Calculated properties

## BaSeF (space group C2/m)
r2SCAN results
net spin moment: 0.00 μB per atom

## Ba₂MnTiO₆ (space group R-3m)
r2SCAN+U results
net spin moment: 0.00 μB per atom

## Y₃ThAs₄ (space group Cmmm)
r2SCAN+rVV10 results
net spin moment: 0.00 μB per atom

## Ni3Ru2 (space group Cmcm)
r2SCAN results
remark: the magnetic order is undecided
net spin moment: 0.51 μB per atom

## α-NaOH (space group Cmcm)
r2SCAN+rVV10 results
net spin moment: 0.00 μB per atom

## Ag₃InSb₂ (space group Cmcm)
r2SCAN+rVV10 results
net spin moment: 0.00 μB per atom

## Pb4Ti3TeO13 (space group R3m)
r2SCAN results
net spin moment: 0.00 μB per atom

## SrNi₂Ge (space group P6₃/mmc)
PBEsol results
net spin moment: 0.00 μB per atom

## Th₂Pd₂Bi (space group P4/mbm)
r2SCAN results
net spin moment: 0.00 μB per atom

## NaZrNi (space group Cmcm)
r2SCAN results
net spin moment: 0.00 μB per atom

## SbAsSe3 (space group Pnma)
r2SCAN+D4 results
net spin moment: 0.00 μB per atom

## TlLa3O6 (space group Ia-3)
HSE06 results
net spin moment: 0.00 μB per atom

## SrPb₂O₃ (space group Pnma)
r2SCAN results
net spin moment: 0.00 μB per atom

## La2C (space group Fd-3m)
r2SCAN results
remark: the magnetic order is undecided
net spin moment: 0.42 μB per atom

## LaW4O12 (space group Im-3m)
PBEsol results
net spin moment: 0.00 μB per atom

## Al₃BC₃ (space group P6₃/mmc)
r2SCAN results
net spin moment: 0.00 μB per atom